ordered Cd₀.₈Hg₀.₂S₀.₈Te₀.₂(100) slab (space group Imm2, no. 44), slab thickness = 8.5 Å by HSE06 -> mean distance to the nearest neighbour 2.524 Å, distance between the film's outermost nuclei 7.020 Å, shortest distance between two atoms 2.478 Å
VMo2C2 (space group R-3m), (11-20) surface, 5.9 Å film by r2SCAN -> mean distance to the nearest neighbour 2.009 Å, distance between the film's outermost nuclei 4.587 Å, shortest distance between two atoms 1.954 Å
Ag₂F₈GaNi(010) slab (space group Cmmm, no. 65), slab thickness = 3.7 Å by r2SCAN -> mean distance to the nearest neighbour 1.964 Å, distance between the film's outermost nuclei 2.432 Å, shortest distance between two atoms 1.894 Å
GaSr₃Zn₃(010) slab (space group P1̄, no. 2), slab thickness = 11.1 Å by PBEsol -> mean distance to the nearest neighbour 2.835 Å, distance between the film's outermost nuclei 9.042 Å, shortest distance between two atoms 2.551 Å
Se₄SnZr (space group P2/m, no. 10), nanosheet, 2 layers thick by r2SCAN+D3(BJ) -> mean distance to the nearest neighbour 2.686 Å, height between the outermost atoms 9.376 Å, mean spacing of the layers 6.220 Å
Mg2Sc6O (space group Fm-3m), (111) surface, 15.6 Å film by r2SCAN -> mean distance to the nearest neighbour 2.437 Å, distance between the film's outermost nuclei 13.13 Å, shortest distance between two atoms 2.185 Å
Cd₂PbSeTe₂(010) slab (space group Cm, no. 8), slab thickness = 4.5 Å by HSE06 -> mean distance to the nearest neighbour 2.712 Å, distance between the film's outermost nuclei 2.928 Å, shortest distance between two atoms 2.572 Å
ordered In₀.₂Ga₀.₈As(100) slab (space group I4̄m2, no. 119), slab thickness = 6.1 Å by HSE06 -> mean distance to the nearest neighbour 2.477 Å, distance between the film's outermost nuclei 4.705 Å, shortest distance between two atoms 2.446 Å